r²SCAN run on TiNi5Cu2 in I4/mmm finished: N(E) within ~0.4 eV of E_F = 0.827 states/eV per atom
mBEEF run on Al₂BP₂As in #119, (100) surface plane, 9.1 Å film finished: ionization potential = 5.37 eV